Nb4N3 [I4/mmm], Ti solute, rich limits set by the pure elements or spontaneous vacancies, ignoring other compounds
functional: r²SCAN
remark: not checked against measurements
activation energy for interstitial diffusion at equilibrium under Nb-rich conditions, referenced to the most stable site: 8.86 eV
activation energy for interstitial diffusion at equilibrium under N-rich conditions, referenced to the most stable site: 10.49 eV

rutile TiO2 [P42/mnm], Ru_Ti center, charge +1, spin 3/2, about D2h symmetry, nucleus: Ti with 6 O at 1.93 to 2.02 Å, 3.59 Å from the atom with the most spin, mean of 4 alike
functional: DD-PBE0 on HSE06 geometries
remark: not checked against measurements
⁴⁷Ti QCC: -19.9 MHz

the aqueous reaction H3PO4 + Sn(OH)3(OSnF2(OH)) → SnF2(OH)(OP(O)(OH)2) + Sn(OH)4, undissociated molecules at 1 mol/L in pure water, no explicit solvent
functional: r²SCAN-D4/SMD//B3LYP-D4
remark: checked against only a few measurements
ΔG of reaction (25 °C): -5.0 kJ/mol

a-In–Ga–Zn–O with cation ratio In:Ga:Zn = 2:3:1, O atom (bonded to 1 In, 1 Ga and 1 Zn at 1.84 to 2.20 Å), defect-free, quenched sample 6
functional: HSE06 on r²SCAN geometries
remark: such values missed their lab check; a learned potential made the glass
C_Q (e²qQ/h) of ¹⁷O: 4.37 MHz

amorphous InGaO_x (In/Ga = 2/1), O atom (bonded to 3 In and 1 Ga; 3.83 Å from the defect) at an O vacancy holding one H (charge -1; as H on metal; the missing O was bonded to 2 In and 1 Ga; nearest metals Ga at 1.8 Å, In at 2.0 Å, In at 2.4 Å, In at 3.4 Å and In at 3.5 Å)
functional: r²SCAN
remark: such values missed their lab check; a learned potential made the glass; it may ionize in a larger cell; metals trap two of the electrons, and in HSE06 such forms are almost never as stable as charge +1; includes a lasting rearrangement of the glass
C_Q (e²qQ/h) of ¹⁷O: -3.62 MHz
asymmetry parameter η of the electric field gradient tensor: 0.15

hydroxylated α-cristobalite SiO2(101) with 4.9 single silanols per nm², reaction O-AlMeCl* + OH → O-AlMe(OH)* + Cl (ligand's substitution by a radical; following O-H* + AlMe2Cl → O-AlMeCl* + CH4; the grafted Al is bonded to one O and one OH of the surface), 1.63 nm² cell
functional: ωB97M-V//r²SCAN+rVV10
remark: not checked against measurements
reaction energy after desorption of the gaseous product, relative to the separated reactants: -0.57 eV
reaction energy from separated reactants to adsorbed products, before desorption: -0.93 eV
E_des of the gaseous product: 0.36 eV

TiC [Fm-3m], diffusion of interstitial sodium
functional: r²SCAN
q_Bader(Na) at the transition state: 0.71 e
m_Na at the TS: 0 Bohr magnetons
saddle-point relaxation volume: 19.3 Å^3
minimum Na-C distance at the transition state: 1.96 Å
minimum Na-Ti distance at the transition state: 2.13 Å

PtAl2 [Fm-3m], In_Al center
functional: RPBE on r²SCAN geometries
remark: not checked against measurements
solution energy of In relative to bulk In and bulk Al: 0.99 eV